* an O vacancy near the interface of amorphous La2O3 on amorphous SiO2, 4.0 Å into the amorphous La2O3 from interface 2, at a site bonded to 4 La: r2SCAN meta-GGA (remark: one site in one model; not converged with the cell's size; the same calculation in HSE06 missed its lab check) effective U for charge state 0 0.30 eV
* interstitial oxygen near the interface between amorphous HfO2 and the underlying amorphous Al2O3, 0.9 Å into the amorphous HfO2 from interface 1, bonded to 1 Hf + 1 O at charge +2, bonded to 2 Al + 1 Hf at charge -2: HSE06 hybrid DFT (remark: one site in one model; includes a wider rearrangement of the stack; not converged with the cell's size; its depth differs with its charge; this method missed its lab check) effective U for charge state 0 0.40 eV, effective U for charge state -1 -0.80 eV
* H_i near SiO2/4H-SiC on the polar (0001) and (0001̄) faces (model 3), 1.4 Å into the amorphous SiO2 from interface 1, the Si face, (0001), of 4H-SiC against SiO2, bonded to 1 C at charge +1, bonded to 1 C at charge -1: HSE06 hybrid DFT (remark: one site in one model; its rebonding leaves an atom further out short of a bond; this method missed its lab check) effective U for charge state 0 1.03 eV
* interstitial oxygen near the interface between amorphous Al2O3 and the underlying amorphous InGa3Zn2O8, 4.4 Å into the amorphous InGa3Zn2O8 from interface 1, bonded to 1 In + 2 O at charge +2, bonded to 1 Ga + 1 In + 1 Zn at charge -2: TASK (remark: one site in one model; the defect moves or rebonds away from this site; its depth differs with its charge; the same calculation in HSE06 missed its lab check) effective U for charge state 0 0.80 eV, effective U for charge state -1 -0.31 eV